First-principles data

vacant O site near the boundary between non-crystalline Hf0.5Zr0.5O2 and non-crystalline SiO2 (1.2 Å from interface 1 on the amorphous Hf0.5Zr0.5O2 side) was studied in HISS (remark: one site in one model; a metastable level in HSE06; a nearby site is lower; a lower state of another sort isn't counted; a lower structure may be missing; the same calculation in HSE06 missed its lab check), where its E(+2/+1) − EV, with EV of amorphous Hf0.5Zr0.5O2 equals 4.61 eV.